At the DFT-LDA level, a sheet of NbSe2 (remark: doubtful: it includes the strain energy of another functional's geometry) shows a heat of formation of -0.82 eV/atom.